TASK gives AlNaS2 [R3m, No. 160] a calculated lowest direct bandgap of 4.613 eV.